compound, symmetry, system, method, remark, result
NiZrF6, Fm-3m, "biaxial ε_∥ = -0.75%, (001) plane", AM05+U, -, maximum local spin moment 1.853 μB
Ti3MoSi2, Fmm2, -, DFT-HSE06, -, DOS within ~0.2 eV of E_F 0.571 states/eV per atom
Na2PbGeSe4, Cm, -, rev-vdW-DF2, doubtful: it includes the strain energy of another functional's geometry, formation energy from the elements -0.7 eV per atom
Mg2NiAu3, R-3m, -, DFT-HSE06, -, V/N 18 A^3/atom